We ran transition-state theory on optB88-vdW//r²SCAN+rVV10 on the reaction O-H* + MoO2Cl2 → O-MoO2Cl* + HCl at a full inhibitor layer of butyl(dimethylamino)dimethylsilane (bound by SiMe2(nBu)(NMe2) + H* → SiC6H15* + C2H7N; 2.7 per nm²), less one molecule per cell, on amorphous Al2O3 with 7.2 OH/nm² (1.11 nm² cell, gas at 10 Pa) (remark: not checked against measurements; one patch of a glass that a learned potential made; the reference layer relaxed to a lower form; the slab has a lower form; with estimated vibrations) and found that its log10 of the site-normalized net reaction rate in s⁻¹ at 250 °C, with competing channels neglected is 0.2, its log10 of the site-normalized net reaction rate in s⁻¹ at 400 °C, with competing channels neglected is -0.1 and its log10 of the site-normalized net reaction rate in s⁻¹ at 550 °C, with competing channels neglected is -0.2. We ran transition-state theory on r²SCAN+rVV10 on the reaction MoO2Cl2 → MoO2Cl2* (between the inhibitors) at a full inhibitor layer of bis(dimethylamino)dimethylsilane (bound by SiMe2(NMe2)2 → SiC6H17N2* + ½ H2; 1.9 per nm²) on bare Ru(0001) surface (1.57 nm² cell, gas at 10 Pa) (remark: not checked against measurements; from a constrained structure, not a true saddle; the adsorbed precursor is ionized, so this holds only at about one per cell; the inhibitors move aside, over an unknown barrier; the top may be a constrained point on the way into the layer; with estimated vibrations) and found that its log10 of the site-normalized net reaction rate in s⁻¹ at 250 °C, with competing channels neglected is 4.2, its log10 of the site-normalized net reaction rate in s⁻¹ at 400 °C, with competing channels neglected is 4.1 and its log10 of the site-normalized net reaction rate in s⁻¹ at 550 °C, with competing channels neglected is 3.5. When the reaction O-H* + ZnEt2 → O-ZnEt* + C2H6 (ZnEt2 = diethylzinc) at a full inhibitor layer of (dimethylamino)trimethylsilane (bound by SiMe3(NMe2) + H* → SiC3H9* + C2H7N; 2.8 per nm²) on amorphous SiO2 with 4.1 OH/nm² (1.45 nm² cell, gas at 10 Pa) is calculated with transition-state theory on HSE06-D3(BJ)//r²SCAN+rVV10 (remark: not checked against measurements; one patch of a glass that a learned potential made; the slab has a lower form; with estimated vibrations), the log10 of the site-normalized net reaction rate in s⁻¹ at 150 °C, with competing channels neglected is -8.1, the log10 of the site-normalized net reaction rate in s⁻¹ at 250 °C, with competing channels neglected is -6.9 and the log10 of the site-normalized net reaction rate in s⁻¹ at 350 °C, with competing channels neglected is -6.0. When the reaction Mo(PhEt)2 → C16H19Mo* + H* (by C-H scission; Mo(PhEt)2 = bis(ethylbenzene)molybdenum) at a full inhibitor layer of bis(dimethylamino)dimethylsilane (bound by SiMe2(NMe2)2 → SiC4H12N* + C2H6N*; 1.3 per nm²) on bare W(110) surface (1.48 nm² cell, gas at 10 Pa) is calculated with transition-state theory on rev-vdW-DF2//r²SCAN+rVV10 (remark: not checked against measurements; a structure isn't fully relaxed; assumes that the H is carried off; the inhibitors move aside, over an unknown barrier; with estimated vibrations), the log10 of the site-normalized net reaction rate in s⁻¹ at 150 °C, with competing channels neglected is -7.6, the log10 of the site-normalized net reaction rate in s⁻¹ at 250 °C, with competing channels neglected is -6.7 and the log10 of the site-normalized net reaction rate in s⁻¹ at 350 °C, with competing channels neglected is -6.1. When the reaction aniline → NHPh* + H* (by N-H scission) on bare Cu(110) surface (1.08 nm² cell, gas at 10 Pa) is calculated with transition-state theory on optB88-vdW//r²SCAN+rVV10 (remark: r2SCAN+rVV10 missed its lab check on sticking probabilities; assumes that the H is carried off), the log10 of the site-normalized net reaction rate in s⁻¹ at 150 °C, with competing channels neglected is -0.1, the log10 of the site-normalized net reaction rate in s⁻¹ at 250 °C, with competing channels neglected is 0.1, the log10 of the site-normalized net reaction rate in s⁻¹ at 350 °C, with competing channels neglected is 0.0 and the log10 of the site-normalized net reaction rate in s⁻¹ at 450 °C, with competing channels neglected is 0.0. We ran transition-state theory on HSE06-D3(BJ)//r²SCAN+rVV10 on the reaction C3H4F3S* → C3H3F3 + S* + H* at a full inhibitor layer of CF3C2H4SH (bound by CF3C2H4SH + NH2* → C3H4SF3* + NH3; 3.4 per nm²) on NH2/NH-terminated amorphous Si3N4 (4.3 NH2/nm², 4.3 NH/nm²) (1.16 nm² cell) (remark: r2SCAN+rVV10 missed its lab check on layers' densities and losses; its edge-sharing tetrahedra may be unusually reactive; one patch of a glass that a learned potential made; the loss may only thin the layer; the slab has a lower form) and found that its log10 of the site-normalized net reaction rate in s⁻¹ at 150 °C, with competing channels neglected is -10.9, its log10 of the site-normalized net reaction rate in s⁻¹ at 250 °C, with competing channels neglected is -6.4, its log10 of the site-normalized net reaction rate in s⁻¹ at 350 °C, with competing channels neglected is -3.2 and its log10 of the site-normalized net reaction rate in s⁻¹ at 450 °C, with competing channels neglected is -1.0. When the reaction [C4H3S]* + MoO2Cl2 → Cl* + [C4H3S]MoO2Cl* at a full inhibitor layer of thiophene (bound by thiophene → C4H3S* + ½ H2; 3.9 per nm²) on TiN (100), bare (1.78 nm² cell, gas at 10 Pa) is calculated with transition-state theory on rev-vdW-DF2//r²SCAN+rVV10 (remark: not checked against measurements; its electronic state is in doubt; other bonds change too; the product can fall back, so it assumes a further step that takes 1 s; with estimated vibrations), the log10 of the site-normalized net reaction rate in s⁻¹ at 250 °C, with competing channels neglected is 2.5, the log10 of the site-normalized net reaction rate in s⁻¹ at 400 °C, with competing channels neglected is -1.2 and the log10 of the site-normalized net reaction rate in s⁻¹ at 550 °C, with competing channels neglected is -3.6. We ran transition-state theory on rev-vdW-DF2//r²SCAN+rVV10 on the reaction O-H* + Hf(NMe2)4 → O-Hf(NMe2)3* + HNMe2 (Hf(NMe2)4 = tetrakis(dimethylamido)hafnium) at a full inhibitor layer of butanethiol (bound by BuSH + OH* → C4H9S* + H2O; 3.0 per nm²), less one molecule per cell, on m-ZrO2(-111) hydroxylated with 4.5 bridging OH nm⁻² (1.33 nm² cell, gas at 10 Pa) (remark: not checked against measurements; an unconfirmed saddle; the separated products may be too high; with estimated vibrations) and found that its log10 of the site-normalized net reaction rate in s⁻¹ at 150 °C, with competing channels neglected is -4.9, its log10 of the site-normalized net reaction rate in s⁻¹ at 250 °C, with competing channels neglected is -5.5 and its log10 of the site-normalized net reaction rate in s⁻¹ at 350 °C, with competing channels neglected is -5.9. We ran transition-state theory on optB88-vdW//r²SCAN+rVV10 on the reaction [C4H10N]* + HfCp(NMe2)3 → NMe2* + [C4H10N]Hf(C5H5)(NMe2)2 (HfCp(NMe2)3 = (cyclopentadienyl)tris(dimethylamido)hafnium) at a full inhibitor layer of butylamine (bound by BuNH2 + OH* → C4H10N* + H2O; 4.2 per nm²), less one molecule per cell, on amorphous HfO2 with 6.7 OH/nm² (1.19 nm² cell, gas at 10 Pa) (remark: not checked against measurements; from a constrained structure, not a true saddle; in the adsorbed product the ligand only bridges to the surface; one patch of a glass that a learned potential made; the constraint may raise the top; with estimated vibrations) and found that its log10 of the site-normalized net reaction rate in s⁻¹ at 150 °C, with competing channels neglected is -11.0, its log10 of the site-normalized net reaction rate in s⁻¹ at 250 °C, with competing channels neglected is -10.2 and its log10 of the site-normalized net reaction rate in s⁻¹ at 350 °C, with competing channels neglected is -9.7. We ran transition-state theory on r²SCAN+rVV10 on the reaction MoO2Cl2 → MoO2Cl* + Cl* at a full inhibitor layer of methanethiol (bound by MeSH → CH3S* + ½ H2; 7.8 per nm²) on bare Mo(110) (1.54 nm² cell, gas at 10 Pa) (remark: not checked against measurements; a product has no bond to the surface, and might desorb; an inhibitor lifts off the surface, over an unknown barrier; an unconfirmed saddle; includes a rearrangement of the surface; the adsorbed precursor is ionized, so this holds only at about one per cell; the inhibitors move aside, over an unknown barrier; the product can fall back, so it assumes a further step that takes 1 s; with estimated vibrations) and found that its log10 of the site-normalized net reaction rate in s⁻¹ at 250 °C, with competing channels neglected is -7.4, its log10 of the site-normalized net reaction rate in s⁻¹ at 400 °C, with competing channels neglected is -9.0 and its log10 of the site-normalized net reaction rate in s⁻¹ at 550 °C, with competing channels neglected is -9.9.